Na4TlI5 (Immm) was studied in HSE, where its enthalpy of formation equals -1.33 eV per atom. Within HSE, N substituting for S in ZrS (P4/nmm) (1 in 16) is found to have a density of states within about 0.4 eV of the Fermi energy of 0.407 states/eV per atom. The (001) surface of iron thiochromite (FeCr2S4) (C2/m, monoclinic) (10.2 Å slab) was studied in PBEsol+DMFT, where its largest local d moment surviving at long times in the paramagnet equals 3.741 Bohr magnetons and its highest instantaneous on-site magnetic moment of the d electrons equals 3.904 Bohr magnetons. Within r²SCAN, Y3Ru2Al9 (Immm, orthorhombic) is found to have a lattice parameter a of 4.306 Å, a lattice constant b of 9.549 Å and a c of 12.42 Å.